DFT results

compound; space group; case; method; remark; result
tetragonal NbCo2Al3; No. 123; Cd(Al) defect (8-fold site), 1/12 substitution; DFT-HSE06; -; near-Fermi-level density of states (DOS, window half-width ≈ 0.4 eV) 0.282 states/eV per atom
monoclinic Ge2BiSbSe5; No. 8; -; DFT-r2SCAN; doubtful: the cell and its end members may not have kept one structure; mixing enthalpy with respect to Cm Ge2Bi2Se5 and Cm Ge2Sb2Se5 -1.281 meV/atom
CuAg4Al4; I4/mmm; -; PET-OMat-S (machine-learned potential); -; average volume per atom 16.2 Å3/atom
tetragonal CsCaHF2; No. 123; Ba(Cs) defect, 1/8 substitution; AM05; doubtful; "net spin magnetization integrated over the cell 0.318 μ_B; highest spin moment of any atom 0.015 μ_B"
ferberite (FeWO4); P2/c; (001) surface, 4.9 Å film; DFT-PBEsol; -; surface energy 0.87 J m⁻²
monoclinic Sn2Si4GeC; No. 6; -; PET-OMat-S (machine-learned potential); -; "polycrystalline shear modulus in the Voigt-Reuss-Hill approximation 38.91 GPa; Young's modulus (Voigt–Reuss–Hill average) 99.27 GPa; ω_max(Γ) of the simulation cell 632.8 cm⁻¹; mixing enthalpy with respect to Pm Sn2Ge5C and Pm Sn2Si5C -5.719 meV/atom; Poisson's ratio (Hill) 0.276; hardness (Vickers, empirical estimate) 5.876 GPa"
Pt7Ni; Fm-3m; neutral O interstitial, 32-atom cell, from the pure elements; TM; doubtful: it includes the strain energy of another functional's geometry; energy of formation 1.21 eV
C11b Cr2Al; -; Zr(Cr) defect, 1/18 substitution; DFT-PBEsol; -; near-Fermi-level density of states (DOS, window half-width ≈ 0.4 eV) 0.796 states/eV per atom
tetragonal IrNi3; No. 123; (110) face, 7.3 Å thick layer; DFT (LDA); -; "near-Fermi-level density of states (DOS, window half-width ≈ 0.2 eV) 1.915 states/eV per atom; spin polarization near EF -34.13 %; highest spin moment of any atom 0.641 μ_B"
orthorhombic K2Ag2GeSe4; No. 70; (010) face, 10.2 Å thick layer; DFT-HSE06; -; ionization energy 5.80 eV
cubic Rb2MnCl6; No. 225; I(Cl) defect, 1/24 substitution; DFT-r2SCAN; -; "net spin magnetization integrated over the cell 12 μ_B; highest spin moment of any atom 3.111 μ_B"
rhombohedral SrAg2Zn; No. 166; -; DFT-PBEsol; -; E_form -0.21 eV per atom